According to vdW-DF-cx, the (010) face of Co1 Nb1 P1 (space group Pnma) (3.6 Å thin film) has a work function of 4.17 eV.
At the MACE-MPA-0 (machine-learned potential) level, Sb substituting for Bi in YBiO3 (space group R3c) (1 in 6) shows a substitution energy of 0.08 eV.
At the HISS level, the (110) face of Mg3 Ni4 Ti1 (space group P4/mmm) (4.2 Å thin film) shows a work function of 3.55 eV.
At the DFT-PBEsol level, a (100) thin film of Ce1 Co1 Ge1 H1 (approximately 10 Å thick, with Y on the outermost Ce sites) shows a work function of 3.71 eV.
According to DFT-r2SCAN, a (001) film of SrCa4Au2 (about 8 Å thick (on the ordered crystal's own axes)) has a work function of 2.55 eV.
At the DFT-r2SCAN level, the (11-20) face of As2 La1 Pd2 Sr1 (space group P-3m1) (8.6 Å thin film) shows a surface energy of 1.17 J/m2.
At the HSE12s level, the point defect Vac<sub>As</sub><sup>×</sup> (site 4 of 4) in Al7 As4 P3 (space group R3m) (42-atom simulation cell) shows a computed gap between filled and empty levels of 0.000 eV.
At the DFT-HSE06 level, Ge2 Ni1 Pd2 Ru1 (space group P4<sub>2</sub>/nmc) shows a computed band gap of 0.00 eV.
At the rMS-RPBEl level, Al2 Co2 Cu1 (space group I4/mmm) shows a net moment of 0.50 μB/atom.
According to DFT-r2SCAN, B2 Mo2 Ta1 (space group P4/mbm) has a density of states within about 0.4 eV of the Fermi level of 0.437 states/eV per atom.
At the DFT-r2SCAN level, B3 Ir1 (space group P-6m2) shows a volume of 8.5 Å³/atom.
At the DFT-r2SCAN level, the point defect Sc<sub>Ti</sub> in Hf1 O6 Sr2 Ti1 (space group C2/m) (sublattice concentration 1/4) shows a lattice constant a of 9.839 Å, a lattice constant b of 5.683 Å, a lattice constant c of 5.716 Å, a mean distance from the doped site to its 6 nearest neighbours of 2.065 Å and a change in volume per atom of 1.780 %.
According to HSE12s+SOC, Ba1 Ca1 P2 Zn1 (space group Cmc2<sub>1</sub>) has a computed smallest direct gap of 1.355 eV.
At the MS-B86bl level, delta-MoC shows a density of states within about 0.4 eV of the Fermi level of 0.601 states/eV per atom.
According to DFT-PBEsol, the (10-10) face of Fe3 Ru1 Ta2 (space group P6<sub>3</sub>/mmc) (12.4 Å thin film) (remark: doubtful) has a computed band gap of 0.00 eV.
At the HISS level, Ba3Au4 (space group Immm) shows a density of states within about 0.2 eV of the Fermi level of 0.511 states/eV per atom.
According to r²SCAN+rVV10, a neutral La interstitial in LaNiO6At (space group P312) (27-atom cell, from the pure elements) has a defect formation energy of -4.67 eV.
According to OFR2, Au1 Cu1 Hf8 Ni6 (space group Cm) has a density of states within about 0.4 eV of the Fermi level of 0.713 states/eV per atom.
According to HISS, the point defect Ga<sub>Al</sub> (site 4 of 4) in Al9 Hf2 Sc1 (space group P4/mmm) (sublattice concentration 1/36) has a density of states within about 0.4 eV of the Fermi level of 0.297 states/eV per atom.
At the DFT-PBEsol level, the point defect In<sub>V</sub> in P1 S8 V4 (space group F-43m) (sublattice concentration 1/8) shows a substitution energy of 1.90 eV.
At the HSEsol level, Al2 O11 Si3 Sn1 (space group P1) shows a computed band gap of 4.10 eV.
According to DFT-HSE06, the point defect Be<sub>Al</sub> in Nb<sub>2</sub>AlC MAX phase (sublattice concentration 1/8) has a substitution energy of 1.37 eV.
At the vdW-DF3-opt2 level, a two-dimensional (2D) nanosheet of Hf2 Se1 Te3 (space group Pm) (2 monolayers) shows a computed band gap of 0.00 eV.
At the DFT-HSE06 level, a neutral H interstitial in CsHSe (space group R3m) (36-atom cell) shows a computed widest gap near the Fermi level of 2.050 eV, a computed gap between filled and empty levels of 1.596 eV and a net spin moment of the cell of 1 μB.